Within r2SCAN molecular dynamics, the recoil ejection of SiBr from the surface of Si(100)-(2×1), with one H on each dimer atom, then modified (H replaced by Br: 6.8 per nm²) (kick along the outward normal to the group SiBr as a whole, which has 3 Si-Si bonds to the surface and whose Si lies 2.10 Å below the highest atom, 1.18 nm² cell at 0 K, one trajectory after a recoil of 16.44 eV) is found to have a Δz(SiBr, t = 9.62 fs) of 0.52 Å, a Δz(SiBr, t = 19.75 fs) of 1.03 Å, a Δz(SiBr, t = 30.22 fs) of 1.52 Å, a Δz(SiBr, t = 43.05 fs) of 2.07 Å, a Δz(SiBr, t = 54.62 fs) of 2.54 Å and a Δz(SiBr, t = 66.84 fs) of 3.02 Å.